With PET-OMAD-S (machine-learned potential), we obtain for vanadium nitride (VN) in P63/mmc a Voigt–Reuss–Hill shear modulus of 231.7 GPa, a Young's modulus (Voigt–Reuss–Hill average) of 560.7 GPa, a c11 of 547.6 GPa, a c12 of 151.3 GPa, a c13 of 192.4 GPa and a c33 of 782.5 GPa. When VN (NaCl type, Fm-3m) is measured, the shear modulus is 142 GPa. When VN (cubic, Fm-3m) is measured, the Young's modulus is 380 GPa (298 K).